Calculated properties

gaseous CHF2O, name: difluoromethoxy radical by ωB97M-V//ωB97X-D3(BJ) (remark: not checked against measurements) => vertical IP 13.15 eV, adiabatic ionisation energy to the rearranged cation 7.30 eV, EA_vert 3.05 eV, vertical detachment energy (VDE) of the anion 4.36 eV
gaseous PCl2Br, name: bromodichlorophosphine by PBE0-D3(BJ)//ωB97X-D3(BJ) => vertical IP 10.05 eV
gaseous CClBr, name: bromochloromethylene by B2GP-PLYP-D3(BJ)//ωB97X-D3(BJ) => vertical IP 9.64 eV, adiabatic ionization energy 8.83 eV
gaseous Zr(OiPr), name: isopropoxozirconium by B2GP-PLYP-D3(BJ)//ωB97X-D3(BJ) (remark: not checked against measurements; spin-contaminated) => vertical IP 5.82 eV, adiabatic ionization energy 5.76 eV, EA_vert 0.09 eV, electron affinity (adiabatic) 0.22 eV, vertical detachment energy (VDE) of the anion 0.38 eV
gaseous IrOBr4, name: tetrabromooxoiridium by ωB97M-V//ωB97X-D3(BJ) (remark: not checked against measurements; spin-contaminated; lacks the spin-orbit correction) => vertical IP 9.94 eV
gaseous SnO(OH), name: hydroxooxotin by ωB97M-V//ωB97X-D3(BJ) (remark: not checked against measurements) => vertical IP 10.21 eV, adiabatic ionisation energy to the rearranged cation 8.75 eV, EA_vert 2.40 eV, electron affinity (adiabatic) 2.72 eV, vertical detachment energy (VDE) of the anion 2.98 eV
gaseous HfMe(NMe2)2, name: bis(dimethylamido)(methyl)hafnium by r2SCAN-D4//ωB97X-D3(BJ) (remark: not checked against measurements) => vertical IP 5.86 eV, adiabatic ionization energy 5.59 eV, EA_vert 0.08 eV, electron affinity (adiabatic) 0.09 eV, vertical detachment energy (VDE) of the anion 0.20 eV
gaseous InH2(NiPr2), name: (diisopropylamido)dihydridoindium by PBE0-D3(BJ)//ωB97X-D3(BJ) (remark: not checked against measurements) => vertical IP 7.38 eV, adiabatic ionization energy 6.83 eV, electron affinity (adiabatic) 0.46 eV, vertical detachment energy (VDE) of the anion 1.16 eV